DFT results

With HSE06 on r2SCAN geometries, we obtain for an O atom (bonded to 1 In and 2 Zn at 1.87 to 2.07 Å) in low-density amorphous InGaZnO₄ (5.53 g/cm³) (defect-free, melt-quenched sample 8) (remark: such values missed their lab check; a learned potential made the glass) a quadrupole coupling C_Q of ¹⁷O of 3.46 MHz.